K₅Sr₂As₃ (I4/mmm) | rSCAN | calculated smallest direct gap 0.486 eV
GaPS2Te2 (C2) | DFT (LDA) (remark: doubtful: the gap is so narrow that the bands may be crossed or inverted) | calculated smallest direct gap 0.046 eV
SnSeTe (P63mc) | r²SCAN+rVV10 | calculated band gap 0.00 eV
H2MnO2 (C2/m), +2% uniaxial strain along [100] | rev-vdW-DF2 | largest spin moment on one atom 4.469 μB | energy relative to the unstrained cell 0.740 meV/atom | uniaxial stress, positive in tension 1.803 GPa [expt.: unstrained H2MnO2 (trigonal, P-3m1): ordered moment 4.9 μB (for Mn, 4.2 K)]
CeOTe (F-43m) | DFT (PBE) | hole mass (harmonic mean over directions) 1.275 m_e
NaLi₅Bi₂ (P3m1) | AM05 (remark: doubtful) | mean electron effective mass 0.07 electron masses
TiSi (Cmmm) | PET-OMat-S (machine-learned potential) | volume 14.6 Å³ per atom
TiSnSe₄, two-dimensional crystal, biaxially strained in plane by +1% | rSCAN | work function 5.98 eV
Ca₃Mn₂O₇ (Cmcm), (001)-plane biaxial strain: -3.6%, cell clamped out of plane | DFT (LDA) (remark: doubtful: the gap is so narrow that the bands may be inverted) | mean electron effective mass 0.58 electron masses
AlSc₂N₃ (Immm), -0.5% strain applied along the [001] axis | PET-MAD-S 1.6 (machine-learned potential) | energy relative to the unstrained cell 0.347 meV/atom | uniaxial stress, positive in tension -2.207 GPa
β-Cu₂P₂O₇ | revTPSS (remark: not the ground state) | largest spin moment on one atom 0.689 μB
fluorite-type LuH2 (Fm-3m), -3% biaxial strain in the (001) plane, other dimensions held | PET-OMat-S (machine-learned potential) | lowest optical phonon at the zone centre (negative if imaginary) 1056 cm⁻¹
ZnHgI₄ (P-4m2) | r²SCAN+rVV10 | formation energy -0.76 eV per atom
Ba₂SrPbHf₄O₁₂ (I4/mmm), -1.6% strain applied along the [100] axis | PET-OMat-S (machine-learned potential) | volume 14.4 Å³ per atom
CoAg (P-6m2) | DFT (PBEsol) | volume 13.8 Å³ per atom
Rb2GeSnIBr5 (Pmmm) | PET-OMat-S (machine-learned potential) | lowest optical phonon at the zone centre (negative if imaginary) -119.9 cm⁻¹
InMn₂AlSn₂ (P4mm), ferromagnetic (100) planes stacked antiferromagnetically | DFT (PBE) | density 6.754 g/cm³ | mean distance to the nearest neighbour 2.765 Å
AlBN₂ (P-3m1) | PBE+D3(BJ) | hole mass (harmonic mean over directions) 2.491 m_e
SrAg₄PbO₄ (C2), +3% equibiaxial strain in (010) | hybrid DFT (HSE06) | calculated smallest direct gap 3.028 eV
SnGe (C2/m), +4.5% equibiaxial strain in (010) | DFT (PBE) (remark: doubtful) | mean Fermi velocity 8.922 10⁵ m/s
In3Al2NP4 (R3m) | DFT (PBEsol) | volume 21.3 Å³ per atom
Hf₂TiSe₄Te₂ (P3m1), fixed Hf₂ZrSe₄Te₂ cell | rev-vdW-DF2 | density of states within about 0.2 eV of the Fermi level 0.335 states/eV per atom
Ga₂TeSe, two-dimensional crystal | SevenNet-l3i5+D3(BJ) (machine-learned potential) | lowest optical phonon at the zone centre (negative if imaginary) 35.55 cm⁻¹
Ta₃NbO₁₀ (Pm), at 5 GPa | DFT (PBEsol) | longest distance from O to its first shell of neighbours 2.192 Å | change in volume -2.295 %